Nb₃Te₄Se₂ (C2/m, #12) by r2SCAN+rVV10, quasi-harmonic to first order -> mean linear thermal expansion from 300 to 1000 K by r2SCAN 16.4 10⁻⁶/K, thermal pressure coefficient at 300 K by r2SCAN 1.58 MPa/K, mean Grüneisen parameter at 300 K by r2SCAN 1.00, mean linear thermal expansion at 300 K by r2SCAN 15.7 10⁻⁶/K
chalcopyrite magnesium silicon arsenide (I4̄2d, #122) by AMSET without the carriers' screening of phonons (r2SCAN's bands fitted to HSE06's, with spin-orbit coupling) -> share of polar phonons in the pure crystal's scattering of electrons at 600 K 94 %, ratio of the best axis's peak power factor with electrons at 600 K by AMSET to the worst axis's at that doping 1.6, peak power factor with electrons at 600 K by AMSET along the best axis 30.8 μW/(cm K²), conductivity with 10¹⁹ electrons per cm³ at 600 K by AMSET 123 S/cm, mobility with 10¹⁹ electrons per cm³ at 600 K by AMSET 77 cm²/(V s)
ScMo2O6 (P21/c) by DFT-r2SCAN -> shear modulus 109 GPa, Young's modulus 281 GPa
LiAgHgI₄ (I4̄, #82) by r2SCAN+rVV10 -> density 5.44 g/cm³, energy above competing phases 9 meV/atom, cohesive energy 2.22 eV/atom
ZnInAsTe (R3m) by Meep, on r2SCAN+rVV10 with the gap of HSE06 -> wire-grid extinction ratio at 365 nm 21.2 dB, wire-grid transmittance at 365 nm 70 %
Y2B3C2 (Cmmm) by r2SCAN, for the best-conducting or the mean polarisation (remark: above a zero of ε1 at 1.98 eV that is too damped to count) -> energy of the lowest plasmon for the best-conducting or the mean polarisation 15.69 eV
Na₂CdSnS₄ (I4̄, #82) by DFT-r2SCAN -> bulk modulus 30 GPa
Li₃MgNi₄O₈ (R3̄m, #166) by DFT-r2SCAN -> density 4.95 g/cm³, energy above competing phases 27 meV/atom, cohesive energy 4.65 eV/atom, states at Fermi level 0.13 per eV per atom
Fe₂Ni₈Ge (C2/m, #12) by r2SCAN+DMFT at 600 K with a fixed double counting, paramagnetic, with an assumed rate for phonons -> resistivity at 600 K by DMFT 92 μΩ cm, paramagnet's Seebeck coefficient at 600 K by DMFT 6 μV/K
Li₂NiO₃ (C2/m, #12), temperature: 600, carriers: holes, doping: 19 by r2SCAN+U -> polar phonon's effective energy 64 meV, longitudinal modulus, as AMSET was given it 256 GPa
Bi3OTe3 (P63/m), (21-31) surface by r2SCAN+rVV10 -> surface energy 0.40 J/m2
Ta₃Al (Pm3̄n, #223) by DFT-r2SCAN -> ratio of the second-greatest to the greatest of the three principal plasma energies 1, share of sunlight that a flat surface absorbs 39 %, transmittance of daylight through a film 10 nm thick 16 %, plasmonic quality −ε1/ε2 at 633 nm 0.00, reflectance at 633 nm 59 %, contrast of the reflectance between polarisations at 633 nm 0 points
C3A (P2₁, #4) by r2SCANh -> electronic permittivity 2.87, lowest optical vibration at Γ 63 cm⁻¹, highest vibration at Γ, with the longitudinal shift 930 cm⁻¹
InGeSe (R-3m), wavelength: 850 by HSE06 with independent particles -> electronic permittivity by independent particles on HSE06's bands 8.89
ZrAuGa (P-6m2) by DFT-PBEsol -> density 10.97 g/cm³, energy above competing phases -30 meV/atom, states at Fermi level 0.36 per eV per atom
LaMg3Ga2 (P6/mmm), (11-20) surface by DFT-r2SCAN -> work function 3.53 eV
Ti₄GaN₂(023) surface (Cmcm, #63) by DFT-r2SCAN -> surface energy 2.12 J/m2
HfZrO (Pmn21) by DFT-r2SCAN -> density 10.17 g/cm³, energy above competing phases 38 meV/atom, cohesive energy 6.89 eV/atom, states at Fermi level 0.30 per eV per atom
ordered Zr₄.₅Ti₀.₅In (Pmmm, #47) by DFT-PBEsol -> bulk modulus 102 GPa
ZnS (P6222), (10-12) surface by r2SCAN+rVV10 -> surface energy 0.61 J/m2
SiNCl (Pca2₁, #29) by DFT-HSE06 -> net moment 0.00 μB/atom
Ta₂NbB₂ (P4/mbm, #127) by the Boltzmann equation for a metal (on r2SCAN's electron-phonon coupling, with PBEsol's spin-orbit correction) -> mean free path of electrons at 300 K in r2SCAN, with any correction for spin-orbit coupling 18.8 nm, phonon-limited resistivity at 300 K 8.94 μΩ cm, resistivity at 300 K of a square wire 8 nm wide in r2SCAN, with any correction for spin-orbit coupling 20.3 μΩ cm, Drude lifetime of the electrons at 300 K in r2SCAN, with any correction for spin-orbit coupling 25.7 fs, ratio of the highest to the lowest resistivity by direction in r2SCAN, with any correction for spin-orbit coupling 1.64, phonon-limited resistivity at 300 K along the best direction in r2SCAN, with any correction for spin-orbit coupling 6.62 μΩ cm
Bi2Si3O9 (P63/m) by DFT-r2SCAN -> net moment 0.00 μB/atom
stannite CuZn₂InS₄ by r2SCAN+rVV10 -> lattice thermal conductivity along a at 300 K by the Boltzmann equation in r2SCAN 14.56 W/(m K), lattice thermal conductivity along b at 300 K by the Boltzmann equation in r2SCAN 14.56 W/(m K), lattice thermal conductivity along c at 300 K by the Boltzmann equation in r2SCAN 14.15 W/(m K), free path beyond which half of the heat is carried at 300 K by the Boltzmann equation in r2SCAN 218.6 nm, mean lattice thermal conductivity with one isotope of each element at 300 K by the Boltzmann equation in r2SCAN 14.67 W/(m K), share of the heat-carrying phonons' scattering that is by four-phonon collisions at 300 K by the Boltzmann equation in r2SCAN 18.4 %